compound  space group  method  result
SmKHP₃O₁₀  P1̄, no. 2  r²SCAN  ω_max 2866 cm-1; maximum longitudinal phonon frequency at the Gamma point 2866 cm-1; phonon band centre 557 cm-1; Debye temperature Θ_D based on the mean phonon frequency ⟨ω⟩ 1068 K; largest gap in the vibrational density of states (VDOS) 1493 cm-1; ZPVE 103.5 meV per atom
Zr₅C₃N₂  R3̄m, no. 166  r²SCAN  RMS Fermi speed 0.88 ×10⁶ m/s; ħω_ln 39 meV; coupling-weighted RMS phonon energy 48 meV; λ⟨(ħω)²⟩ 920 meV²; phonon energy at which the cumulative electron-phonon coupling λ(ω) reaches half its total 37 meV; highest phonon energy ħω_max 82 meV